Simulation summary

According to DD-PBE0 on HSE06 geometries, the Rh_{Ge} defect in tetragonal GeO2 (charge 0, spin 1/2, about D2h symmetry, nucleus: Ge with 6 O at 1.88 to 1.91 Å, 3.44 Å from the atom with the most spin, mean of 4 alike) has a quadrupole coupling eQVzz/h of ⁷³Ge of 15.7 MHz and a net spin on the atom (in its Voronoi cell) of 0.000 electrons.